Simulation summary

## C$_{6}$H$_{13}$Cl$_{2}$NO$_{2}$PtS in P$\bar{1}$
r2SCAN+rVV10 results
N-site V$_{zz}$: 8.63 ×10²¹ V/m²
asymmetry parameter of the electric field gradient at N: 0.49
unsigned quadrupole coupling constant (QCC) of N: 4.27 MHz
highest N NQR frequency: 3.73 MHz
S-site V$_{zz}$: -8.72 ×10²¹ V/m²
asymmetry parameter of the electric field gradient at S: 0.70